Within r2SCAN, CrAl₂C₂ in No. 122 (spin polarization neglected) is found to have a density of 3.91 g/cm³, a cohesive energy of 5.03 eV/atom and a states at Fermi level of 0.386 per eV per atom.

Within r²SCAN+rVV10, the (11-21) surface of CsRbPt in P63/mmc (remark: perhaps lowered by a distortion) is found to have a surface energy of 0.38 J/m2.

Rh5Ru2O12 in P-1 was studied in r2SCAN, where its formation energy equals -0.94 eV/atom.

chalcopyrite BeGeP₂ was studied in r²SCAN+rVV10, where its formation energy equals -0.34 eV/atom.

ferric antimonate in No. 109 was studied in r²SCAN+U, where its largest atomic moment equals 4.00 μB, its magnetisation equals 0.00 T and its lead of parallel spins over the best other order equals -102 meV per magnetic atom.

Ca₃In₄Ga₂As₆ in No. 12 was studied in r2SCAN, where its bulk modulus equals 55 GPa.

A (011̄2)-oriented surface of Ra₃Mo₂O₉ in No. 167 (against: GaAs) was studied in HSE06, as a correction to r²SCAN, where its ionisation energy by HSE06 equals 6.71 eV and its electron affinity by HSE06 equals 2.37 eV.

Within r2SCAN, MnFeCo₄Si₂ in No. 123 is found to have a formation energy of -0.47 eV/atom.